Calculations on PdCo3 (space group Imm2, No. 44) with LDA (remark: doubtful: it includes the strain energy of another functional's geometry) yield a formation energy per atom of 0.1 eV per atom.